A C atom (in C9H24NO3Si, which has no bond to the surface; bonded to 2 H and 2 C) of reacted (3-aminopropyl)triethoxysilane (turned into C9H24NO3Si (with H from the slab, with no bond to the surface)) on Ru(0001) surface with a monolayer of hydrogen adsorbed at fcc hollow sites (surface coverage 0.63 nm⁻²) was studied in r²SCAN on r²SCAN+rVV10 geometries (remark: other products may be lower), where its ground-state Bader charge of C equals 0.06 e. Within r²SCAN on r²SCAN+rVV10 geometries, a C atom (in C11H24N3Zr; bonded to 3 H and N; one of 6 alike) of reacted ZrCp(NMe2)3 (turned into C11H24N3Zr (with H from the slab, on O)) on (101) face of alpha-cristobalite SiO₂ carrying 4.9 hydroxyls per square nanometre as single silanols (surface coverage 0.61 nm⁻²) (remark: other products may be lower) is found to have a ground-state Bader charge of C of 0.35 e, a q_Bader(C) with the core hole (hole charge included) of -0.79 e, a Bader electron gain ΔN of the adsorbate in response to core ionization (overestimates the transferred charge) of 0.06 and a difference between the highest and lowest initial-state C 1s shifts of like atoms of 0.67 eV. Within r²SCAN on r²SCAN+rVV10 geometries, a C atom (in CO; bonded to O, and to 3 Mo of the surface; one of 2 alike) of the adsorbed product of the step W(CO)5* → W(CO)4* + CO* (earlier: W(CO)6 dissociates at its bond to CO) on Mo(110) (clean surface) (surface coverage 0.89 nm⁻²) (remark: the product may have lower forms) is found to have a ground-state Bader charge of C of 0.12 e, a q_Bader(C) with the core hole (hole charge included) of -0.48 e, a Bader electron gain ΔN of the adsorbate in response to core ionization (overestimates the transferred charge) of 1.11 and a difference between the highest and lowest initial-state C 1s shifts of like atoms of 0.06 eV. Within r²SCAN on r²SCAN+rVV10 geometries, a C atom (in C2H4O2; bonded to 2 O and C, and to Si of the surface) of reacted acetic acid (inserted into a surface Si-Si bond) on silicon (100) surface in the 2×1 reconstruction with one hydrogen atom bonded to each dimer atom (surface coverage 0.85 nm⁻²) (remark: other products may be lower) is found to have a ground-state Bader charge of C of 0.49 e, a q_Bader(C) with the core hole (hole charge included) of -0.25 e and a Bader electron gain ΔN of the adsorbate in response to core ionization (overestimates the transferred charge) of 0.36. A C atom (in CH2O; bonded to 2 H and O, and to O of the surface) of reacted HCHO (turned into CH3O2 (with OH from the slab, on Hf)) on amorphous HfO₂ with 6.7 OH groups/nm² (surface coverage 0.84 nm⁻²) was studied in r²SCAN on r²SCAN+rVV10 geometries (remark: one small patch, and a learned potential made the glass; other products may be lower), where its ground-state Bader charge of C equals 1.05 e, its q_Bader(C) with the core hole (hole charge included) equals -0.03 e and its Bader electron gain ΔN of the adsorbate in response to core ionization (overestimates the transferred charge) equals 0.71. Within r²SCAN on r²SCAN+rVV10 geometries, a C atom (bonded to 2 H and C, and to Ir of the surface; one of 2 alike) of intact adsorbed C2H4 on O-covered Ir(111) (0.25 ML, fcc sites, 2×2) (surface coverage 0.98 nm⁻²) is found to have a ground-state Bader charge of C of -0.15 e, a q_Bader(C) with the core hole (hole charge included) of -1.19 e and a Bader electron gain ΔN of the adsorbate in response to core ionization (overestimates the transferred charge) of 0.73. Within r²SCAN on r²SCAN+rVV10 geometries, a C atom (in C5HF6O2; bonded to H and 2 C) of reacted hexafluoroacetylacetone (enol) (split into C5HF6O2 (on Al) and H (on O)) on pristine (0001) facet of α-phase Al₂O₃ (surface coverage 0.73 nm⁻²) (remark: other products may be lower; less sure, as electrons probably drifted into a level that the hole pulls down) is found to have a q_Bader(C) with the core hole (hole charge included) of -1.21 e and a Bader electron gain ΔN of the adsorbate in response to core ionization (overestimates the transferred charge) of 0.16.